cyclo[C(CH(CH<sub>3</sub>)<sub>2</sub>)CHCC(CH<sub>3</sub>)(O)CHCH](ads) on Ru(10-15) / r2SCAN+rVV10//rev-vdW-DF2 (remark: the same calculation in rev-vdW-DF2 missed its lab check) / formation energy (gas-phase references: CH<sub>4</sub>, H<sub>2</sub>O, H<sub>2</sub>): 7.58 eV
α-cristobalite SiO2(101) with 4.9 single silanols per nm², reaction OH* + aniline → NHPh* + H2O (surface group's replacement), 1.63 nm² cell / transition-state theory on ωB97M-V//r2SCAN+rVV10 with a CCSD(T) cluster correction (remark: not checked against measurements) / log10 k<sub>ads</sub>→TS (k in s⁻¹) at 300 °C: -3.8 / log10 k<sub>ads</sub>→TS (k in s⁻¹) at 400 °C: -1.4
single Na atom on free-standing monolayer 1H-MoSe<sub>2</sub> with one Se of the top layer substituted by O, adsorption from the upper side, 81 sheet atoms per supercell / r2SCAN+rVV10 (remark: the spin state depends on the k-mesh) / E<sub>HOMO</sub> − E<sub>vac</sub> (atom side): -3.69 eV / LUMO energy referenced to vacuum at the atom-bearing face: -3.59 eV
gas-phase ligand exchange Ir(acac)(CO)2 + AlCl3 → IrCl(CO)2 + Al(acac)Cl2, acac: acetylacetonate / ωB97X-D3(BJ) / r(Ir–O) of the reacting bond in the first reactant: 2.04 Å / MBO of the reacting Ir–O bond in reactant 1: 0.94 / atomic charge of Ir in the first reactant from Hirshfeld population analysis: 0.09 e / length of the aluminum–chlorine bond that reacts in the second reactant: 2.07 Å / Al–Cl Mayer bond order in the second reactant (reacting bond): 1.27 / Hirshfeld partial charge on the Al atom of the second reactant: 0.54 e
PbSr (Cmcm, no. 63), c < a < b setting / RPBE + Boltzmann transport with electron-phonon scattering (remark: the same calculation in r2SCAN missed its lab check on Hall coefficients for a constant mean free path; so anisotropic that a polycrystal's value can lie far from the mean) / weak-field ordinary Hall coefficient at 295 K with the magnetic field along the a axis: -18.8 ×10⁻¹⁰ m³/C / ordinary Hall coefficient for B ∥ b and ω<sub>cτ</sub> ≪ 1 at 295 K (R<sub>H</sub> < 0 for electrons): 12.2 ×10⁻¹⁰ m³/C / R<sub>H</sub> (ordinary, B → 0, B ∥ c, T = 295 K, negative if electron-like): 0.087 ×10⁻¹⁰ m³/C / orientation-averaged normal Hall coefficient at 295 K (low field, negative for n-type conduction): -2.18 ×10⁻¹⁰ m³/C / μ<sub>Hall</sub> (295 K, e-ph scattering only, from direction-averaged quantities): 5.4 cm²/(V s)
the intermediate in the aqueous oxidation of the Ge-Ge bond of GeH2F-GeH3 (a cluster model of germanium) by HO2⁻, 3 further explicit waters, etchant at 1 mol/L, multistep oxidation; at this point: adduct / B3LYP-D4/C-PCM / interatomic distance r(Ge-Ge) for the bond to the departing group: 2.437 Å / Ge–O bond distance (new bond): 2.022 Å / entering group–reaction centre–leaving group bond angle: 97 degrees
Cu (copper) (Fm-3m, no. 225), {100}-microfaceted close-packed step (A step) on the (111) surface, unreconstructed monatomic step, vicinal (223) surface, terrace width 10.2 Å, averaged over Cu atoms with coordination number 9 (cutoff 3.03 Å) / DFT (PBEsol) / displacement u<sub>⊥</sub> from the bulk lattice site (normal to the vicinal plane, positive outwards): -0.05 Å / average bond length change relative to bulk: -0.7 % / centre of gravity of the occupied d states referenced to the Fermi energy: -2.60 eV
wurtzite GaN (P63mc), interstitial O, net spin 1 μB at charge -1 and 0 μB at charge -2, in a metastable form at charge -1 / r2SCAN meta-GGA (remark: one charge is never the lowest (negative U); this method missed its lab check) / E(−/2−) - E<sub>VBM</sub>: 1.33 eV / E<sub>CBM</sub> - E(−/2−): 1.04 eV
gas-phase DI channel e⁻ + CF<sub>3</sub>CF=CHF → 2e⁻ + CF<sub>3</sub>CFCF + H⁺, parent molecule: (Z)-1,2,3,3,3-pentafluoropropene / r2SCAN-D4//ωB97X-D3(BJ) / 0 K thermochemical threshold energy: 18.32 eV
H transfer from adsorbed cyclo[CH<sub>2</sub>CH<sub>2</sub>CH<sub>2</sub>CHCHCH] to the Ir(111) surface to form adsorbed chd, chd: 1,3-cyclohexadiene / r2SCAN+rVV10//rev-vdW-DF2 (remark: not checked against measurements) / ΔE of reaction with adsorbates at infinite separation: -0.31 eV
aqueous [ScF<sub>5</sub>(H<sub>2</sub>O)]²⁻ ion, six-coordinate octahedral, total spin 0 / B3LYP-D4/C-PCM with no outer waters / harmonic wavenumber of the highest-frequency mode: 3838 cm⁻¹
amorphous ternary oxide containing indium and gallium in a mole ratio of 1 to 2, Ga atom (neighbours O at 1.80, 1.82, 1.91 and 2.06 Å; H at 1.94 Å; nearest metal Ga at 2.85 Å; 1.85 Å from the defect) at an O vacancy holding two H (charge +1; as H2; the missing O was bonded to 4 Ga; nearest metals Ga at 1.9 Å, Ga at 2.2 Å, Ga at 2.3 Å, Ga at 2.3 Å and Ga at 3.3 Å) / HSE06 on r2SCAN geometries (remark: not checked against measurements; a learned potential made the glass; this method's Ga and In couplings were 30 to 70% too small in two measured radicals; the isotropic part lacks core polarization; this form is never the stable one in HSE06) / Ga-69 isotropic HFCC: 165 MHz / gallium-69 principal hyperfine value of least magnitude: 148 MHz / principal value of A(⁶⁹Ga) with the second-largest magnitude: 148 MHz / ⁶⁹Ga hyperfine tensor eigenvalue of greatest magnitude: 201 MHz
reaction H2O* + O* → 2 OH* on Mo(110) precovered with 10.7 O per nm², 1.12 nm² surface supercell / harmonic transition-state theory on optB88-vdW//rev-vdW-DF2 (remark: the same calculation in rev-vdW-DF2 missed its lab check on clean surfaces' barriers; the layer has a lower arrangement that the search missed) / 300 °C reverse rate constant per site at unit coverages, log10(k/s⁻¹): 6.0
gas-phase reaction MoCpH(CO)3 + NH3 → MoH(NH2)(CO)3 + CpH / CCSD(T)//PBE0-D3(BJ) (remark: not checked against measurements) / ΔH(298 K) of reaction: 241.5 kJ/mol
diffusion of the interstitial N along the Σ3 (111)[1-10] symmetric tilt grain boundary in CsCl-type RuAl / RPBE (remark: not checked against measurements) / E<sub>segr</sub> vs the same defect in bulk RuAl (<0 = bound): 0.16 eV
amorphous InGaZnO<sub>4</sub> (a-InGaZnO<sub>4</sub>), O atom (bonded to 1 In, 2 Ga and 1 Zn; 3.01 Å from the defect) at an O vacancy holding one H (charge -1; as H on metal; the missing O was bonded to 1 In and 3 Zn; nearest metals In at 1.4 Å, Zn at 2.2 Å, Zn at 2.4 Å, Zn at 3.0 Å and In at 3.2 Å) / r2SCAN meta-GGA (remark: such values missed their lab check; a learned potential made the glass; metals trap two of the electrons, and in HSE06 such forms are almost never as stable as charge +1; includes a lasting rearrangement of the glass) / C_Q (e²qQ/h) of ¹⁷O: -1.46 MHz / asymmetry parameter η of the electric field gradient tensor: 0.82
amorphous phase of In-Ga-Zn-O with 3:1:1 cation stoichiometry, In atom (bonded to 5 O; 2.64 Å from the defect) at interstitial H (charge +1; as a hydroxyl; nearest metals Zn at 2.4 Å, Zn at 2.4 Å, In at 2.6 Å, Zn at 2.8 Å and Zn at 2.9 Å) / HSE06 on r2SCAN geometries (remark: such values missed their lab check, which had only other elements; a learned potential made the glass) / C_Q(¹¹⁵In): -159 MHz
gaseous SnMe3(SiH3), name: trimethyl(silyl)tin / ωB97M-V//ωB97X-D3(BJ) (remark: not checked against measurements; the ion is at best metastable) / AEA: -0.28 eV / vertical electron detachment energy of the anion: 0.96 eV
SiC (silicon carbide) (P6<sub>3</sub>mc, no. 186), 1/3[2-1-10](0001) slip, 4H, shuffle-set plane, n-type with a carrier concentration of 10×10²⁰ cm⁻³ / PBEsol on r2SCAN geometries (remark: not checked against measurements) / γ<sub>us</sub> (normal relaxation only): 3530 mJ/m²
isolated slab with 6 metal-atom layers built from bulk antipolar Pbca Hf<sub>0.5</sub>Zr<sub>0.5</sub>O<sub>2</sub> in the (100) orientation, 2×1 periodicity, adsorbate-free, plane-by-plane Hf/Zr alternation, hkl relative to a 10.0 × 5.2 × 5.1 Å cell / r2SCAN+rVV10 (remark: not checked against measurements) / ECN of cation layer 1 from each surface, averaged over the two sides: 5.1 / ECN of cation layer 2 from each surface, averaged over the two sides: 6.5 / ECN of cation layer 3 from each surface, averaged over the two sides: 6.8
Ag (elemental silver) (Fm-3m, no. 225), H interstitial at the (111) ISF, ΔE = E(site) − E(most stable bulk site) / PBEsol on rescaled r2SCAN geometries (VASP) (remark: not checked against measurements) / site energy at 0.0 Å from the fault center with 6 Ag neighbors: -0.027 eV
atomic H adsorbed on hydroxylated tetragonal SrTiO3(001), SrO-ended, with 3.3 OH that bridge two Sr and 3.3 lattice OH per nm², coverage 0.83 per nm² / rev-vdW-DF2//r2SCAN+rVV10 (remark: not checked against measurements; a self-trapped state could be lower; the gap nearly closes, so it's sensitive to the cell and method; the real surface's reconstruction is left out; the surface is metastable, as it has a lower form) / adsorption energy (negative if bound): -2.70 eV / adsorption energy per half H<sub>2</sub> molecule consumed, free H<sub>2</sub> as reference: -0.27 eV
Pmn21-HfO<sub>2</sub> (polar orthorhombic) as a freestanding (010) slab 6 cation layers thick, pristine surface, indexed using lattice parameters 3.4, 5.1 and 3.8 Å / r2SCAN+rVV10 (remark: not checked against measurements; the k-mesh can miss a band edge) / χ (bulk CBM, two-surface average): 3.65 eV
isolated system of one neutral ruthenium atom and one neutral gold atom, unrestricted formalism, lowest electronic state obtained / scalar-relativistic Hartree-Fock (remark: unlike r2SCAN's) / net number of unpaired electrons at 0.6 Å: 3 / net number of unpaired electrons at 1.8 Å: 5 / net number of unpaired electrons at 2 Å: 5 / net number of unpaired electrons at 2.2 Å: 5